Calculations on the bond-breaking step HCOOH* → HCOO* + hydrogen adatom on molybdenum (321) with a preadsorbed C6H6 density of 1.2 nm⁻² (1.67 nm² surface supercell) with optB88-vdW//rev-vdW-DF2 (remark: the same calculation in rev-vdW-DF2 missed its lab check on clean surfaces' barriers) yield an activation energy from the adsorbed reactant of 0.52 eV and a reverse reaction barrier with respect to separately adsorbed products of 2.06 eV.
With optB88-vdW//rev-vdW-DF2, we obtain for the conversion of Ru(chd)(CO)3* to co-adsorbed Ru(cyclo[CH2CHCHCHCHCH])(CO)3* and H* on Ru(0001) covered beforehand with 3.8 CO per nm² (1.59 nm² cell, chd: 1,3-cyclohexadiene) (remark: the same calculation in rev-vdW-DF2 missed its lab check on clean surfaces' barriers) an activation energy from the adsorbed reactant of 1.06 eV and a saddle-point energy with respect to the gaseous reactant of -2.48 eV.
With r²SCAN ΔSCF on HSE06 geometries, we obtain for an O atom (bonded to 3 Al at 1.76 to 1.89 Å; 2.7 Å from the defect's centre; 2.4 Å into the amorphous Al2O3 from the interface) at an O vacancy (charge +2; 2.0 Å into the amorphous Al2O3 from the interface) in a stack of a-Al2O3-coated a-InGaZnO4 (remark: atoms' shifts narrowly missed their lab check; one small model of the interface; includes a wider rearrangement of the stack) an O 1s binding energy shift relative to the average inside the defect-free amorphous Al2O3 of -0.04 eV.
With HSE06 on r²SCAN geometries, we obtain for N-site O at a c-type TSD in hexagonal AlN (P63mc) ([0001] Burgers vector, [0001] line, energetically preferred core among those found, defect–defect distance along the line 10.0 Å) (remark: the same calculation in r2SCAN missed its lab check in Si) a binding energy to the dislocation in charge state +1 (positive = attractive) of 1.61 eV and a binding energy to the dislocation in charge state -1 (positive = attractive) of 5.18 eV.
Calculations on the transition state of the gas-phase addition WOF4 + SiH3N(CH3)2 → W(N(CH3)2)(SiH3O)F4 (on the singlet surface) with ωB97X-D3(BJ) yield an imaginary frequency ν‡ (absolute value) of 123 cm⁻¹ and an overall charge on the first reactant's atoms by Hirshfeld (stockholder) partitioning of -0.05 e.
With r²SCAN+rVV10 on rescaled rev-vdW-DF2 geometries, we obtain for N migration toward the Sc-terminated (010) face of ScSi from below (a, b, c with c < a < b, 5.2 atoms of N per nm² adsorbed (3 per cell), weakest-bound atom's move from its most favourable site 2.15–4.3 Å below the surface to its most favourable site at most 2.15 Å below, the others remaining on the surface) (remark: not checked against measurements) an overall barrier height excluding zero-point energy of 1.28 eV.
With HSE06 on r²SCAN geometries, we obtain for an H that isn't a hydroxyl's at an O vacancy holding one H (charge 0; with one electron trapped on metals) in amorphous In-Ga oxide (In:Ga = 3:1) (remark: not checked against measurements; a learned potential made the glass; such forms are almost never the stable ones; some sites may ionize in a larger cell) a ¹H isotropic hyperfine coupling a_iso averaged over 6 sites of 26 MHz, a min a_iso(¹H) over 6 sites of 2.0 MHz, an isotropic part of the ¹H hyperfine tensor (highest value among 6 sites) of 79 MHz and a 1σ width of the distribution of ¹H isotropic hyperfine couplings over 6 sites of 28 MHz.
With LAK on r²SCAN geometries, we obtain for a Zn atom (bonded to 4 O; 3.86 Å from the defect) at interstitial H (charge -1; as a hydroxyl; nearest metals Zn at 2.5 Å, Zn at 2.6 Å, Zn at 2.6 Å, Zn at 2.7 Å and In at 2.7 Å) in indium zinc oxide (amorphous, 1 In per 5 Zn) (remark: such values missed their lab check; a learned potential made the glass; it may ionize in a larger cell; metals trap two of the electrons, and in HSE06 such forms are almost never as stable as charge +1; includes a lasting rearrangement of the glass) a ⁶⁷Zn C_Q of -8.2 MHz.
With HSE06, we obtain for the V(O)-Li(Be) associate in wurtzite BeO (P63mc) (most favourable atomic arrangement for each defect charge) (remark: not checked against measurements) a ΔE^f (q = 0, hydrostatic, ΔV/V0 = -1.5%) of 87 meV, a ΔE^f (q = 0, hydrostatic, ΔV/V0 = +1.5%) of -94 meV, a formation energy at -2% (001) biaxial strain relative to the unstrained crystal, q = 0 of 171 meV, a formation energy at +2% (001) biaxial strain relative to the unstrained crystal, q = 0 of -240 meV, a ΔE_form (-1% strain, uniaxial stress ∥ [100], q = 0, most stable orientation) of 31 meV and a ΔE_form (+1% strain, uniaxial stress ∥ [100], q = 0, most stable orientation) of -53 meV.
Calculations on a hydroxyl's O at interstitial H (charge +1) in amorphous InGaZnO_x (In/Ga/Zn molar ratio 1/1/4) with r²SCAN ΔSCF (remark: a learned potential made the glass; without the cell's charged background, about 0.2 eV higher per unit of positive charge; most sites include a lasting rearrangement of the glass) yield an avg. ΔBE(O 1s) (23 sites, vs. mean O BE of the defect-free film) of 1.42 eV, a ΔBE(O 1s) relative to the O mean in the defect-free film (min of 23 sites) of 0.24 eV, a maximum ΔEB(O 1s) over 23 sites, referenced to the mean for O in the defect-free film of 2.12 eV, an O 1s core-level shift (CLS) from the mean O 1s binding energy of the defect-free film, averaged over the 4 sites with 1 Ga and 2 Zn nearest neighbours of 1.68 eV, an O 1s core-level shift (CLS) from the mean O 1s binding energy of the defect-free film, averaged over the 6 sites with 1 In and 2 Zn nearest neighbours of 1.36 eV and a mean O 1s binding energy of the 5 sites bound to 3 Zn minus that of all O atoms in the defect-free film of 1.30 eV.
With r²SCAN+rVV10 + harmonic transition-state theory on rescaled r²SCAN geometries and vibrations, we obtain for interstitial helium diffusion in tetragonal IrO2 (P42/mnm) (fast axis [001], p(He) = 1 bar, dilute-limit approximation, compound formation neglected) (remark: not checked against measurements; rough, as the barrier is comparable to kT) a log10 permeability in atoms/(m·s) at 100 °C of -13.1, a log10 permeability in atoms/(m·s) at 400 °C of -0.3 and a log10 permeability in atoms/(m·s) at 800 °C of 5.7.
Calculations on an N atom (in C4H12N2P; bonded to 2 C and P; one of 2 alike) of the adsorbed product of the step O-H* + P(NMe2)3 → O-P(NMe2)2* + HNMe2 on α-cristobalite SiO2(101) surface with 4.9 single silanol groups per nm² (surface coverage 0.61 nm⁻²) with HSE06 ΔSCF on r²SCAN+rVV10 geometries (remark: not checked against measurements; the product may have lower forms) yield a core-level N 1s binding-energy shift (relative to N bonded to 2 C and P in gaseous P(NMe2)3) of 0.76 eV.